r2SCAN gives tetragonal Th2Hg (I4/mcm, No. 140) a width of hyperbolic range of 0.00 eV.
r2SCAN gives orthorhombic Pd2Te (Pnma, No. 62) a width of hyperbolic range of 0.00 eV.
r2SCAN predicts that hexagonal Cu3Al (P6_3/mmc, No. 194) has a width of hyperbolic range of 0.00 eV.
r2SCAN gives Fe2NiPt3 (Cmmm) a width of hyperbolic range of 0.00 eV.
r2SCAN predicts that tetragonal Sc2Cu2In (P4/mbm, No. 127) has a width of hyperbolic range of 0.00 eV.
r2SCAN predicts that orthorhombic NbRhPt4 (Cmmm, No. 65) has a width of hyperbolic range of 0.00 eV.
r2SCAN gives Ta10Nb (C2/m) a width of hyperbolic range of 0.00 eV.
r2SCAN gives monoclinic Pd5S2 (C2/c, No. 15) a width of hyperbolic range of 0.00 eV.